H-occupied O vacancy in amorphous Sn-Zn oxide with Sn:Zn = 2:1 / hybrid DFT (HSE06) (remark: a learned potential made the glass; not checked against measurements; leaves out levels buried in the valence band; some of its traps are shallow in r2SCAN, and may ionise in a larger cell) / standard deviation across sites of the occupied Kohn–Sham defect state energy, in the -1 charge state: 0.54 eV
interstitial H in amorphous Ga-Sn oxide (Ga:Sn = 1:1) / DD-PBE0 (remark: a learned potential made the glass; not checked against measurements; leaves out levels buried in the valence band; some of its traps are shallow in r2SCAN, and may ionise in a larger cell) / site-to-site standard deviation of the filled KS defect state, q = -1, hydroxyl plus two trapped electrons: 0.47 eV
interstitial H in amorphous In-Y oxide (In:Y = 5:1) / hybrid DFT (HSE06) (remark: a learned potential made the glass; not checked against measurements; leaves out levels buried in the valence band; some of its traps are shallow in r2SCAN, and may ionise in a larger cell) / site-to-site standard deviation of the filled KS defect state, q = -1, hydroxyl plus two trapped electrons: 0.32 eV
V_O containing one H in amorphous In_3Hf_1Zn_2O_x / HISS (remark: a learned potential made the glass; not checked against measurements; leaves out levels buried in the valence band; some of its traps are shallow in r2SCAN, and may ionise in a larger cell) / standard deviation across sites of the occupied Kohn–Sham defect state energy, in the -1 charge state: 0.48 eV
H_i defect in amorphous In-Ge oxide, cation ratio In:Ge = 5:1 / hybrid DFT (HSE06) (remark: a learned potential made the glass; not checked against measurements; leaves out levels buried in the valence band; some of its traps are shallow in r2SCAN, and may ionise in a larger cell) / site-to-site standard deviation of the filled KS defect state, q = -1, hydroxyl plus two trapped electrons: 0.29 eV
H interstitial in amorphous In-Ga-Mg-O (In:Ga:Mg = 1:1:1) / HSE06 (relaxed in HSE06) (remark: a learned potential made the glass; not checked against measurements; leaves out levels buried in the valence band; some of its traps are shallow in r2SCAN, and may ionise in a larger cell) / site-to-site standard deviation of the filled KS defect state, q = -1, hydroxyl plus two trapped electrons: 0.43 eV
oxygen vacancy (V_O) in amorphous indium tin zinc oxide with In:Sn:Zn = 1:1:1 / DFT (r2SCAN) (remark: a learned potential made the glass; probably too shallow; leaves out levels buried in the valence band; some of its traps are shallow in r2SCAN, and may ionise in a larger cell) / standard deviation across sites of the occupied Kohn–Sham defect state energy, in the 0 charge state: 0.24 eV
oxygen vacancy (V_O) in amorphous indium tin zinc oxide with In:Sn:Zn = 3:1:2 / HISS (remark: a learned potential made the glass; leaves out levels buried in the valence band; some of its traps are shallow in r2SCAN, and may ionise in a larger cell) / standard deviation across sites of the occupied Kohn–Sham defect state energy, in the 0 charge state: 0.52 eV
H-occupied O vacancy in amorphous In-Si oxide with In:Si = 14:1 / DD-PBE0 (remark: a learned potential made the glass; not checked against measurements; leaves out levels buried in the valence band; some of its traps are shallow in r2SCAN, and may ionise in a larger cell) / standard deviation across sites of the occupied Kohn–Sham defect state energy, in the -1 charge state: 0.34 eV